First-principles data

According to r2SCAN, the (102) facet of Pd3Fe (#123) has a work function of 4.87 eV.
At the r2SCAN level, the (201) facet of Pd6HfNa (#123) shows a work function of 4.09 eV.
At the r2SCAN level, the (100) facet of Be2CuPt (#225) shows a work function of 4.26 eV.
At the r2SCAN level, the (101) facet of Zn4Sr (#139) shows a work function of 2.93 eV.
At the r2SCAN level, the (131) facet of NiCaAs2 (#63) (no spin) shows a work function of 4.05 eV.
According to r2SCAN, the (001) surface of HfGe2 (Cmcm) has a work function of 4.26 eV.
According to r2SCAN, the (011) facet of Ti2HfN2 (#71) has a work function of 3.67 eV.
According to r2SCAN, the (2-1-12) facet of Ti6O (#163) has a work function of 3.99 eV.
According to r2SCAN, the (201) facet of OsRu2Zr3B3 (#10) has a work function of 4.17 eV.
At the PBEsol level, the (105) facet of Pd2SrAs2 (#139) shows a work function of 3.36 eV.
According to LDA, the (111) facet of PtSr4BO3N (#129) has a work function of 2.41 eV.
At the r2SCAN level, the (110) surface of TiNi2Pt (Cmcm) (no spin) shows a work function of 5.07 eV.
According to r2SCAN+rVV10, the (102) surface of CoTe3 (P21/c) (no spin) has a work function of 4.68 eV.
At the r2SCAN+rVV10 level, the (210) facet of cubic antiperovskite SnSr3O shows a work function of 2.77 eV.
According to r2SCAN, the (0001) surface of InHf4S8 (P-3m1) has a work function of 4.11 eV.
According to r2SCAN, the (001) facet of Hf4O5 (#87) has a work function of 2.15 eV.